Calculated properties

Q: What does transition-state theory on optB88-vdW//r²SCAN+rVV10 give for the reaction O-H* + MoCl5 → O-MoCl4* + HCl at a full inhibitor layer of bis(dimethylamino)dimethylsilane (bound by SiMe2(NMe2)2 + H* → SiC4H12N* + C2H7N; 2.1 per nm²), less one molecule per cell, on amorphous SiO2 with 4.1 OH per nm² (1.45 nm² cell, gas at 10 Pa) (remark: not checked against measurements; one patch of a glass that a learned potential made; the reference layer relaxed to a lower form; the slab has a lower form; with estimated vibrations)?
A: The log₁₀ of the net reaction rate per surface site (s⁻¹) at 250 °C, side reactions ignored is 0.1, the log₁₀ of the net reaction rate per surface site (s⁻¹) at 400 °C, side reactions ignored is -0.1 and the log₁₀ of the net reaction rate per surface site (s⁻¹) at 550 °C, side reactions ignored is -0.2.